Calculated properties

Within PBE0-D3(BJ), gaseous Sc(iPr-amd)3 (iPr-amd: N,N'-diisopropylacetamidinato) is found to have a shortest centre–ligand Sc–N bond length of 2.189 Å, a r_max(Sc–N), central atom to ligand of 2.216 Å, an IAO net atomic charge on the central scandium atom of 1.36 e and a net atomic charge of the central scandium atom by Bader partitioning of 2.11 e.
Within PBE0-D3(BJ), gaseous [Sc(NH2)3]2 is found to have a shortest centre–ligand Sc–N bond length of 1.999 Å, a r_max(Sc–N), central atom to ligand of 2.192 Å, an IAO net atomic charge on the central scandium atom of 1.36 e, a net atomic charge of the central scandium atom by Bader partitioning of 2.03 e and a spacing between the two central atoms of 3.272 Å.